Compound & Symmetry & Case & Functional & Remark & Result \\
\hline
Ga$_6$MgZr & P4/mmm & neutral Ga on the Mg site, 32-atom cell & DFT-r2SCAN & - & average outward relaxation of the first-neighbor shell around the defect -0.026 Å; displacement d$_{max}$ of the most displaced host atom 0.027 Å \\
BC$_4$CuN$_4$ & P-43m & B-site Ni, 1 in 4 & DFT-PBEsol & - & total spin moment per cell 1 μB; highest spin magnetic moment among all atomic sites 0.174 μB \\
ordered Sn$_{0.5}$Ge$_{0.25}$Si$_{0.25}$ & Pm & (0 1 0) slab, 6.4 Å film, hydrogen-capped & DFT-HSE06 & - & electron affinity χ 2.96 eV \\
BRh$_2$ & Pnma & (0 1 0) slab, 7.5 Å film & vdW-DF-cx & - & electron work function 5.07 eV \\
ordered W$_{0.5}$Mo$_{0.5}$S$_{1.5}$Se$_{0.5}$ & P-3m1 & Se-site I, 1 in 6 & r2SCAN+D3(BJ) & - & unit-cell parameter a 3.204 Å; unit-cell parameter c 25.37 Å; average distance from the dopant site to its 3 nearest neighbors 2.806 Å; atomic volume change ΔΩ/Ω$_0$ 1.405 % \\
CuMgRhSn & F-43m & - & SevenNet-l3i5 (machine-learned potential) & - & average volume per atom 16.0 A^3/atom \\
AlPd$_4$ZnZr$_2$ & P-3m1 & (10-10) slab, 7.4 Å film & DFT-HSE06 & - & calculated electronic band gap 0.00 eV \\
Hf$_3$N$_6$Ti$_2$Zr & P1 & neutral N monovacancy (next to 2 Hf, 2 Ti and 2 Zr), 36-atom cell & DFT-r2SCAN & - & average outward relaxation of the first-neighbor shell around the defect 0.037 Å; displacement d$_{max}$ of the most displaced host atom 0.073 Å \\
Ti2Nb2CN3 & P4/mmm & neutral Nb-on-Ti antisite (next to 6 N), 32-atom cell & DFT-r2SCAN & - & mean density of states in a window of roughly ±0.4 eV centred on E$_F$ 0.428 states/eV per atom \\
Mg$_3$Pb$_3$S$_4$Se$_2$ & C2 & neutral Mg monovacancy (next to 2 S and 2 Se), 36-atom cell & mBJ & - & calculated largest gap near E$_F$ 1.710 eV; calculated energy separation between the highest filled and lowest empty states 0.047 eV \\
FrAg3S2 & P-3m1 & - & DFT-HSE06 & - & crystallographic density D$_x$ 4.906 g/cm³; average distance from each atom to its closest neighbor 2.625 Å; unit-cell parameter a 6.027 Å; unit-cell parameter c 6.572 Å; Ag–neighbour distance averaged over the 2 closest atoms 2.379 Å \\
C$_2$MoSi & P-4m2 & neutral C monovacancy, 32-atom cell & DFT-r2SCAN & - & average outward relaxation of the first-neighbor shell around the defect -0.182 Å; displacement d$_{max}$ of the most displaced host atom 0.356 Å \\
Al$_2$PtV & P4/mmm & - & DFT-r2SCAN & - & unit-cell parameter a 3.983 Å; unit-cell parameter c 3.570 Å \\
CsRbTeF6 & P3 & neutral F interstitial, 27-atom cell, from the pure elements & r2SCAN+D3(BJ)-ATM & - & formation energy E$_f$ -0.99 eV \\
tavorite-type FFeLiO$_4$S & - & - & HISS & doubtful & calculated largest gap near E$_F$ 5.811 eV \\
β-B$_3$Si & - & Si-site Tl (site 1 of 2), 1 in 16 & evGW0@r2SCAN & - & calculated energy separation between the highest filled and lowest empty states 0.732 eV \\
AgNaSe$_4$Y$_2$ & P2/m & Ag-site Co, 1 in 4 & PET-OMat-S (machine-learned potential) & - & substitution energy 1.08 eV \\
Al2InB3P3Sb3 & P31m & - & DFT-PBEsol & - & average volume per atom 20.0 A^3/atom \\
Co$_6$Fe$_2$Sc$_5$Zr$_3$ & C2 & - & DFT-r2SCAN & - & mean density of states in a window of roughly ±0.4 eV centred on E$_F$ 0.596 states/eV per atom; near-E$_F$ spin polarization -8.75 %; highest spin magnetic moment among all atomic sites 1.131 μB; energy relative to the composition-weighted average of Sc$_4$FeCo$_3$ and Zr$_4$FeCo$_3$ in their I4/mmm forms -50.35 meV per atom \\
CCrTi & R3m & (11-20) slab, 10.3 Å film & DFT-r2SCAN & - & mean density of states in a window of roughly ±0.2 eV centred on E$_F$ 0.806 states/eV per atom \\
Ba$_3$Fe$_2$O$_9$Sc & P-3m1 & - & DFT-PBEsol & - & mean density of states in a window of roughly ±0.4 eV centred on E$_F$ 0.320 states/eV per atom; near-E$_F$ spin polarization -34.91 %; highest spin magnetic moment among all atomic sites 2.022 μB \\
FeMn$_2$Ni$_6$Pd$_3$ & Amm2 & neutral Mn on the Pd site (next to 2 Fe, 2 Mn, 6 Ni and 2 Pd), 24-atom cell, from the pure elements & DFT-PBEsol & - & formation energy E$_f$ 0.63 eV \\
SnTi$_2$V & - & (110) thin film, about 12 Å thick (on the ordered crystal's own axes), with Pb for the outermost Sn & DFT-PBEsol & - & electron work function 4.44 eV \\
GeHf$_2$O$_8$Ti & P2 & neutral Hf monovacancy (site 2 of 2), 36-atom cell & HISS & - & calculated largest gap near E$_F$ 3.424 eV; calculated energy separation between the highest filled and lowest empty states 3.424 eV; total spin moment per cell 4 μB; highest spin magnetic moment among all atomic sites 1.194 μB \\